DFT results

According to DFT-r2SCAN, chalcopyrite magnesium silicon arsenide (+3.6% shear strain between [001] and [100]) has a strain energy of 4.499 meV atom⁻¹ and a shear stress component of 1.714 GPa. At the DFT-r2SCAN level, CsCl-type potassium hydride (-1.2% biaxial strain in the (001) plane) shows a strain energy of 0.949 meV atom⁻¹ and an average in-plane normal stress (+ tensile, − compressive) of -0.685 GPa. According to DFT-r2SCAN, ordered In<sub>0.25</sub>Ga<sub>0.75</sub>N (Amm2) (-2% biaxial strain in the (001) plane) has a strain energy of 7.660 meV atom⁻¹ and an average in-plane normal stress (+ tensile, − compressive) of -4.897 GPa. According to optPBE-vdW, ordered Sn<sub>0.125</sub>Si<sub>0.875</sub> (R3) (+4.5% biaxial strain in the (0001) plane, other dimensions held) has a strain energy of 38.56 meV atom⁻¹ and an average in-plane normal stress (+ tensile, − compressive) of 6.105 GPa. According to DFT (LDA), Cd2SiS4 (I-42m) (+3% uniaxial strain along [100], other dimensions held) has a strain energy of 2.995 meV atom⁻¹ and a stress along the uniaxial loading direction (positive for tension) of 1.575 GPa. According to PET-OMat-S (machine-learned potential), ordered Sr<sub>0.25</sub>Ca<sub>0.75</sub>S (P4/mmm) (+0.75% uniaxial strain along [110]) has a strain energy of 0.466 meV atom⁻¹ and a stress along the uniaxial loading direction (positive for tension) of 0.795 GPa. According to Stillinger-Weber (force field), CdHg<sub>3</sub>STe<sub>3</sub> (Amm2) (+1.6% biaxial strain in the (001) plane, other dimensions held) has a strain energy of 5.205 meV atom⁻¹ and an average in-plane normal stress (+ tensile, − compressive) of 1.585 GPa. At the DFT-r2SCAN level, NaLuO2 (P63/mmc) (+2% uniaxial strain along [1-100], other dimensions held) shows a strain energy of 4.021 meV atom⁻¹ and a stress along the uniaxial loading direction (positive for tension) of 4.784 GPa. According to PET-OMAD-S (machine-learned potential), ZnPbSn<sub>2</sub>P<sub>3</sub>Sb (P1) (+1% biaxial strain in the (100) plane) has a strain energy of 0.328 meV atom⁻¹ and an average in-plane normal stress (+ tensile, − compressive) of 0.220 GPa. According to DFT-PBEsol, boron nitride (F-43m) (+1.2% uniaxial strain along [111]) has a strain energy of 2.475 meV atom⁻¹ and a stress along the uniaxial loading direction (positive for tension) of 11.35 GPa. According to PET-OMAD-S+D3(BJ) (machine-learned potential), Hg<sub>2</sub>Cd<sub>2</sub>Se<sub>3</sub>Te (Pm) (+1.5% biaxial strain in the (100) plane) has a strain energy of 3.129 meV atom⁻¹ and an average in-plane normal stress (+ tensile, − compressive) of 1.162 GPa. According to Hartree-Fock, Ga<sub>3</sub>AlAs<sub>2</sub>Sb<sub>2</sub> (R3m) (-2% uniaxial strain along [1-100]) has a strain energy of 4.710 meV atom⁻¹ and a stress along the uniaxial loading direction (positive for tension) of -2.709 GPa. According to DFT-r2SCAN, CsRb<sub>2</sub>KH<sub>4</sub> (P4/mmm) (-4.5% biaxial strain in the (001) plane, other dimensions held) has a strain energy of 12.76 meV atom⁻¹ and an average in-plane normal stress (+ tensile, − compressive) of -1.850 GPa. According to TM, AcCuOTe (P4/nmm) (+1% biaxial strain in the (001) plane) has a strain energy of 1.356 meV atom⁻¹ and an average in-plane normal stress (+ tensile, − compressive) of 1.071 GPa. According to DFT-r2SCAN, Zn2PBr (I-42d) (-1.5% uniaxial strain along [001]) has a strain energy of 0.726 meV atom⁻¹ and a stress along the uniaxial loading direction (positive for tension) of -0.651 GPa. According to DFT-r2SCAN, ordered NiSn<sub>1.25</sub>Ge<sub>0.75</sub> (P-43m) (+2.4% uniaxial strain along [001]) has a strain energy of 3.934 meV atom⁻¹ and a stress along the uniaxial loading direction (positive for tension) of 2.942 GPa.